Simulation summary

Formula	Method	Remark	Forward barrier E_a,fwd, referenced to the adsorbed reactant [eV]
CH3C* → CH2C* + H* on the Si-terminated tetragonal WSi2(112) surface	rev-vdW-DF2	this method missed its lab check	1.28